Calculations on CrB-type NbB in Cmcm (shear strain of +2.25% between the [010] and [001] directions) with PBEsol yield a mean distance to the nearest neighbour of 2.122 Å, a shortest distance from B to its first shell of neighbours of 1.856 Å and a longest distance from B to its first shell of neighbours of 1.900 Å.